Computed values

We ran PET-OMAD-S (machine-learned potential) on ZrSi6C3Ge4 (Imm2, No. 44) and found that its lowest ω_opt(Γ) (< 0 if imaginary) is 18.50 cm^-1.
We ran PET-OMat-S (machine-learned potential) on In9CuAg2 (C2/m, No. 12) (remark: doubtful: it relaxed to a cell whose proportions differ from the given one's by over 8%) and found that its lowest ω_opt(Γ) (< 0 if imaginary) is -35.40 cm^-1.
We ran GGA-PBEsol on Ga2CdSc2 (P4/mbm, No. 127) and found that its lowest ω_opt(Γ) (< 0 if imaginary) is 53.75 cm^-1.
When Sc2MnCo3 (P-3m1) is calculated with PET-OMat-S (machine-learned potential), the lowest ω_opt(Γ) (< 0 if imaginary) is 152.9 cm^-1.
When Mn2HfAs2 (I4/mmm, No. 139) is calculated with SevenNet-0 (machine-learned potential) (remark: doubtful: it relaxed to a cell whose proportions differ from the given one's by over 8%), the lowest ω_opt(Γ) (< 0 if imaginary) is 37.28 cm^-1.
We ran PET-OMat-S (machine-learned potential) on In2MoSbO8 (Cmmm, No. 65) and found that its lowest ω_opt(Γ) (< 0 if imaginary) is 47.51 cm^-1.
We ran PET-OMat-S (machine-learned potential) on Al6Cu2NiPt (P3m1, No. 156) and found that its lowest ω_opt(Γ) (< 0 if imaginary) is 76.32 cm^-1.
We ran GAM on Zn4STe3 (P3m1, No. 156) and found that its lowest ω_opt(Γ) (< 0 if imaginary) is 41.43 cm^-1.
When SnCdP2 (P-4m2, No. 115) is calculated with SevenNet-l3i5 (machine-learned potential), the lowest ω_opt(Γ) (< 0 if imaginary) is 62.35 cm^-1.
When ScAlTa2O8 (P2) is calculated with MACE-MPA-0 (machine-learned potential), the lowest ω_opt(Γ) (< 0 if imaginary) is 95.25 cm^-1.
When Al4NiAgRu2 (P4mm, No. 99) is calculated with HSE, the lowest ω_opt(Γ) (< 0 if imaginary) is 73.25 cm^-1.
We ran GGA-PBEsol on Ni7Re (Fm-3m, No. 225) and found that its lowest ω_opt(Γ) (< 0 if imaginary) is 105.6 cm^-1.
We ran PET-OMat-S (machine-learned potential) on WZrRuN2 (R3m, No. 160) and found that its lowest ω_opt(Γ) (< 0 if imaginary) is 61.71 cm^-1.
When Ga2Cu2YBa (P-3m1, No. 164) is calculated with PET-MAD-S 1.6 (machine-learned potential), the lowest ω_opt(Γ) (< 0 if imaginary) is 53.59 cm^-1.
When AgCuBa4Si6 (Fmm2, No. 42) is calculated with r²SCAN, the lowest ω_opt(Γ) (< 0 if imaginary) is 70.91 cm^-1.
When MoTaHf4Zr2Ge4 (I4mm, No. 107) is calculated with GGA-PBEsol, the lowest ω_opt(Γ) (< 0 if imaginary) is 42.66 cm^-1.